Calculated properties

According to LAK ΔSCF on r2SCAN geometries, a random atom in a-In–Ga–Zn–O with cation ratio In:Ga:Zn = 2:3:1 (no defects) (remark: not checked against measurements; a learned potential made the glass) has a mean In 3d binding energy of 16 sites minus that of all In atoms in the defect-free film of -0.09 eV, a lowest of 16 site-resolved indium 3d binding-energy shifts, with the indium mean in the defect-free film taken as zero of -0.65 eV, a XPS binding-energy shift of In 3d from the indium average in the defect-free film (highest value among 16 sites) of 0.32 eV, a dispersion (1 s.d.) of indium 3d core-level shifts among 16 sites of 0.26 eV, an average In 3d binding energy shift of the 4 In atoms coordinated by 5 O, with respect to the In average in the defect-free film of -0.17 eV and an average In 3d binding energy shift of the 12 In atoms coordinated by 6 O, with respect to the In average in the defect-free film of -0.07 eV.

At the rev-vdW-DF2 level, the reaction HF* → F* + H* on Al-terminated Al3Ti(110) precovered with 15.0 F per nm² (1.4 nm² cell) (remark: this method missed its lab check on clean surfaces' barriers; the surface itself rearranges; the layer rearranges into a higher form than its reference, and a lower one may exist; an adsorbed state may be short-lived; the layer has a lower arrangement that the search missed; the barrier may be too high, as the path starts above the reactants' lowest state; counts from the reactant's rearranged layer; the top may be too high, as its layer is in a higher form than the reactant's; may include a further rebuilding of the surface; a lower path, on which other bonds change too, may exist; the saddle is mainly another motion than the bond's breaking) shows a reverse Ea relative to isolated adsorbed products of 3.23 eV.

At the RPBE on r2SCAN+rVV10 geometries level, a polar Pca2_1 Hf0.5Zr0.5O2(001) slab between the (110) faces of two tungsten electrodes shorted together (8 cation planes thick, ordered alloy, bcc W strained to fit the film, abrupt single-domain model, polarization counted from cubic fluorite, with Sr in place of all the outermost cations and 1 O removed for each outermost cation at its top interface) (remark: not checked against measurements; an energy is sensitive to the k-mesh) shows an energy difference between the two polarisation directions (upward minus downward) of 0.03 J m-2.

According to DFT (PBEsol), a single Pt adatom on Ag(111) under 1.5% of biaxial tension (remark: not checked against measurements) has an Ed (hopping, easiest direction) of 0.068 eV.